Simulation summary

crystal & space group & case & theory & remark & result \\
\hline
amorphous In-Ga oxide (In:Ga = 2:1) & - & In atom (bonded to 6 O; 2.71 Å from the defect) at interstitial H (charge -1; as a hydroxyl; nearest metals Ga at 2.4 Å, In at 2.7 Å, In at 2.8 Å, In at 2.8 Å and In at 3.2 Å) & HSE06 on r2SCAN geometries & such values missed their lab check, which had only other elements; a learned potential made the glass; it may ionize in a larger cell; metals trap two of the electrons, and in HSE06 such forms are almost never as stable as charge +1 & ¹¹⁵In NQCC (C_Q) 208 MHz \\
bixbyite In2O3 & #206 & nitrogen-silicon pair (N_O–Si_In), charge +1, spin 1/2, on the In site with 6 O at a mean 2.19 Å, about C1 symmetry, nucleus: O with 1 Si at 1.68 Å and 2 In at 2.44 to 2.45 Å, 2.86 Å from the atom with the most spin & HSE06 & this charge is never the stable one & ¹⁷O HFC principal value A_ii (lowest in magnitude) -0.88 MHz; ¹⁷O principal hyperfine coupling constant (middle by magnitude) -1.11 MHz; principal component of A(¹⁷O) with the largest absolute value -14.3 MHz; core-polarization contribution to the ¹⁷O isotropic hyperfine coupling constant 3.38 MHz \\
amorphous SiO2 with 4.1 OH per nm² & - & reaction [C7H17NO2Si]H* + Hf(NMe2)4 → [C7H17NO2Si]Hf(NMe2)3* + HNMe2 (Hf(NMe2)4 = tetrakis(dimethylamido)hafnium) at a full inhibitor layer of (3-aminopropyl)triethoxysilane (bound by APTES + H* → SiC7H18NO2* + C2H6O; 1.4 per nm²), less one molecule per cell,, 1.45 nm² cell & HSE06-D3(BJ)//r2SCAN+rVV10 & not checked against measurements; one patch of a glass that a learned potential made; the slab has a lower form & ΔE_TS (vs. separated reactants) -0.28 eV \\
amorphous Si3N4 surface with 4.3 F atoms and 4.3 NH groups per nm² & - & inhibitor layer of aniline (bound by aniline → C6H6N* + H*, opening a bond of the surface), slab cell with a surface area of 1.16 nm² & rev-vdW-DF2//r2SCAN+rVV10 & r2SCAN+rVV10 missed its lab check on layers' densities and losses; one patch of a glass that a learned potential made; the slab has a lower form; this layer may not form & differential reaction energy per molecule between coverages of 0 and 0.9 nm⁻² -1.33 eV; differential reaction energy per molecule between coverages of 0.9 and 1.7 nm⁻² -1.17 eV; differential reaction energy per molecule between coverages of 1.7 and 2.6 nm⁻² -0.98 eV; differential reaction energy per molecule between coverages of 2.6 and 3.4 nm⁻² -0.82 eV; differential reaction energy per molecule between coverages of 3.4 and 4.3 nm⁻² -0.40 eV \\
Y-doped wurtzite Al0.75Sc0.25N with Y on 8.33% of cation sites & - & (0001) film, 0% biaxial strain, one Al32Sc12Y4N48 SQS & HSE06 on r2SCAN+rVV10 geometries & this method missed its lab check & calculated E_gap (counting any defect levels) 4.50 eV \\
acetic acid adsorbed on bare amorphous InGaZnO4 & - & coverage 0.86 per nm², reacted: split into C2H3O2 (on In and Zn) and H (on O), 1 O-H bond opened & r2SCAN+rVV10 & not checked against measurements; one small patch, and a learned potential made the glass; other products may be lower & reactive chemisorption energy, gas-phase reference (negative = exothermic) -2.43 eV \\
TiN (100), bare & - & reaction Ru(chd)(CO)3 → C9H7O3Ru* + H* (by C-H scission, on the surface's metal atoms; Ru(chd)(CO)3 = tricarbonyl(1,3-cyclohexadiene)ruthenium) at a full inhibitor layer of butylphosphonic acid (bound by BuPO3H2 → PC4H10O3* + ½ H2; 5.6 per nm²), less one molecule per cell,, slab cell with a surface area of 1.78 nm² & optB88-vdW//r2SCAN+rVV10 & not checked against measurements; from a constrained structure, not a true saddle & ΔE_TS (vs. separated reactants) 3.04 eV; activation energy E_a referenced to the adsorbed state 3.81 eV; inhibitor-induced shift in transition-state energy (inhibited minus uninhibited surface, each at its best site) 3.21 eV \\
gas-phase reaction PtI2 → PtI + I & - & - & r2SCAN-D4//PBE0-D3(BJ) & not checked against measurements; spin-orbit coupling is treated only roughly; the program warned about an electronic state & ΔH_rxn at 298 K 271.3 kJ mol⁻¹ \\